DFT results

HSE06 on r²SCAN+rVV10 geometries predicts that a 4-layer stack of BN in Ab Bc Ca Ab stacking (stacking notation starts at the bottom, capitals mark anions) (remark: not checked against measurements) has a valence band maximum relative to the vacuum above (at K) of -6.280 eV, a share of the valence band maximum on layer 1 from the bottom of 100 %, a share of the valence band maximum on layer 2 from the bottom of 0.00 %, a share of the valence band maximum on layer 3 from the bottom of 0.00 %, a share of the valence band maximum on layer 4 from the bottom of 0.00 % and a conduction band minimum relative to the vacuum above (at M) of -0.855 eV. r²SCAN+rVV10 predicts that 4-layer WSe2 with mixed 3R/2H stacking (AbA BcB CbC AcA) (stacking notation starts at the bottom, capitals mark anions) (remark: not checked against measurements) has a valence band maximum relative to the vacuum above (at Γ) of -5.046 eV, a share of the valence band maximum on layer 1 from the bottom of 9 %, a share of the valence band maximum on layer 2 from the bottom of 41 %, a share of the valence band maximum on layer 3 from the bottom of 41 %, a share of the valence band maximum on layer 4 from the bottom of 9 % and a conduction band minimum relative to the vacuum above (at 0.53 of the way from Γ to K) of -3.768 eV. HSE06 on r²SCAN+rVV10 geometries gives a 5-layer stack of MoS2 in AbA CaC BcB CbC BaB stacking (stacking notation starts at the bottom, capitals mark anions) (remark: not checked against measurements) a valence band maximum relative to the vacuum above (at Γ) of -5.781 eV, a share of the valence band maximum on layer 1 from the bottom of 13 %, a share of the valence band maximum on layer 2 from the bottom of 38 %, a share of the valence band maximum on layer 3 from the bottom of 31 %, a share of the valence band maximum on layer 4 from the bottom of 14 % and a share of the valence band maximum on layer 5 from the bottom of 3 %.